When the point defect V_Ti× (site 3 of 3) in Ti3Ta2NbRu6 (#107) (24-site supercell, all Δμ = 0 relative to the elemental phases) is calculated with r2SCAN+SOC, the energy of formation is 1.92 eV. When the point defect V_Y× in Mg3Y3Au2Ga (#189) (27-site supercell, all Δμ = 0 relative to the elemental phases) is calculated with mBEEF (remark: doubtful: it includes the strain energy of another functional's geometry), the energy of formation is 2.85 eV. When a neutral Ga vacancy in V6IrGa (Pm-3) (32-atom cell, from the pure elements) is calculated with HSE (remark: doubtful: it includes the strain energy of another functional's geometry), the energy of formation is 4.52 eV. When a neutral O vacancy (site 2 of 7) in Na2Ti6O13 (C2/m) (42-atom cell, from the pure elements) is calculated with r²SCAN, the energy of formation is 5.90 eV.